DFT results

Calculations on trigonal AgAlCu (space group P3m1, No. 156) with EAM (force field) yield an elastic stiffness constant C44 of 32.80 GPa, a Poisson's ratio (Voigt–Reuss–Hill average) of 0.360, an isotropic aggregate VP of 4.874 km s⁻¹, a speed of sound (shear waves, polycrystal) of 2.282 km s⁻¹ and an elastic Debye temperature θD of 307.7 K.
Calculations on B2 RuSc with DFT-PBEsol yield an elastic stiffness constant C44 of 47.88 GPa, a Poisson's ratio (Voigt–Reuss–Hill average) of 0.337, an isotropic aggregate VP of 5.535 km s⁻¹, a speed of sound (shear waves, polycrystal) of 2.745 km s⁻¹ and an elastic Debye temperature θD of 364.6 K.